1. TiVMo2N4 [P-6m2], (11-20) surface, 4.2 Å film: WC (remark: doubtful: it includes the strain energy of another functional's geometry) surface energy 3.03 J/m²
2. (10-10) RhIrTa surface [P6_3/mmc, #194], t_film = 15.2 Å: HSE06 (remark: doubtful: it includes the strain energy of another functional's geometry) surface energy 2.55 J/m²
3. (100) NiCuO2 surface [C2/m, #12], t_film = 12.1 Å: r2SCAN (remark: doubtful) surface energy 0.78 J/m²
4. Nb2TiC3 [C2/m], (010) surface, 14.0 Å film: SCAN+rVV10 (remark: doubtful: it includes the strain energy of another functional's geometry) surface energy 3.68 J/m²
5. (010) AuRbCsP surface [Ama2, #40], t_film = 7.6 Å: LDA (remark: doubtful: it includes the strain energy of another functional's geometry) surface energy 0.51 J/m²
6. (110) half-Heusler PbPtHf surface [F-43m, #216], t_film = 9.1 Å: r2SCAN surface energy 1.60 J/m²
7. (11-20) Pd2TeSe6 surface [P-31m, #162], t_film = 10.1 Å: HSE06 (remark: doubtful: it includes the strain energy of another functional's geometry) surface energy -0.09 J/m²
8. (100) CuPt2Y surface [I4/mmm, #139], t_film = 4.1 Å: MACE-MPA-0 (machine-learned potential) surface energy 1.26 J/m²
9. (110) ordered PbS0.5Se0.5 surface [P4/nmm, #129], t_film = 12.3 Å: HSE03 (remark: doubtful: it includes the strain energy of another functional's geometry) surface energy 0.12 J/m²
10. TiW3 [Fm-3m], (110) surface, 11.1 Å film: HSE06 (remark: doubtful: it includes the strain energy of another functional's geometry) surface energy 3.18 J/m²
11. (110) ZnAgSc4 surface [P4/mmm, #123], t_film = 6.9 Å: mBEEF (remark: doubtful: it includes the strain energy of another functional's geometry) surface energy 1.11 J/m²
12. (101) In4AgAu surface [P4/mmm, #123], t_film = 15.1 Å: r2SCAN+SOC surface energy 0.66 J/m²
13. (110) AgPd2Sb surface [Fm-3m, #225], t_film = 4.6 Å: LDA (remark: doubtful: it includes the strain energy of another functional's geometry) surface energy 1.07 J/m²
14. (110) Ru5TaSi4 surface [P4/mmm, #123], t_film = 6.2 Å: vdW-DF-C09 (remark: doubtful: it includes the strain energy of another functional's geometry) surface energy 2.52 J/m²
15. (110) zinc-blende beryllium polonide surface, t_film = 10.3 Å: PBEsol surface energy 0.42 J/m²
16. (111) SnFe3 surface [Pm-3m, #221], t_film = 8.6 Å: TM (remark: doubtful: it includes the strain energy of another functional's geometry) surface energy 1.73 J/m²
17. (110) inverse Heusler CoMn2Sb surface, t_film = 4.2 Å: PBEsol surface energy 1.57 J/m²
18. (001) Cd2Hg surface [I4/mmm, #139], t_film = 13.0 Å: r2SCAN surface energy 0.80 J/m²
19. (110) wolframite-type scandium orthotantalate surface [P2/c, #13], t_film = 11.0 Å: MACE-MPA-0 (machine-learned potential) surface energy 1.33 J/m²
20. (110) GaRu2W surface [P4/mmm, #123], t_film = 6.3 Å: TM (remark: doubtful: it includes the strain energy of another functional's geometry) surface energy 2.79 J/m²
21. (010) α-tungsten diphosphide surface, t_film = 9.4 Å: PBEsol surface energy 2.06 J/m²
22. WTi2VC4 [R3m], (11-20) surface, 7.5 Å film: SOGGA (remark: doubtful: it includes the strain energy of another functional's geometry) surface energy 3.54 J/m²
23. (010) KCNS surface [Pbcm, #57], t_film = 6.6 Å: r2SCAN surface energy 0.20 J/m²
24. (100) Hf6C3N2O surface [C2/m, #12], t_film = 6.8 Å: MS-B86bl (remark: doubtful: it includes the strain energy of another functional's geometry) surface energy 1.89 J/m²
25. (11-20) InZrSeS surface [R3m, #160], t_film = 7.2 Å: PBEsol surface energy 0.69 J/m²
26. (10-10) ZnTi2N MAX phase surface, t_film = 10.3 Å: PBEsol surface energy 2.40 J/m²
27. (10-10) MoSc6As2 surface [P-62m, #189], t_film = 18.8 Å: PBEsol surface energy 1.12 J/m²
28. BaGaAlTe4 [P4/nbm], (100) surface, 16.8 Å film: PET-OMat-S (machine-learned potential) surface energy 0.15 J/m²
29. Ni2Si [P4/nmm], (100) surface, 11.9 Å film: HSE03 (remark: doubtful: it includes the strain energy of another functional's geometry) surface energy 1.95 J/m²
30. (001) Ni2PtCo2 surface [C2/m, #12], t_film = 4.0 Å: PBEsol surface energy 2.91 J/m²
31. CrMnAl2 [P4mm], (110) surface, 10.2 Å film: HSE06 (remark: doubtful: it includes the strain energy of another functional's geometry) surface energy 2.00 J/m²
32. (110) ordered MgZr0.5Ti0.5 surface [P4mm, #99], t_film = 6.3 Å: PBEsol surface energy 1.37 J/m²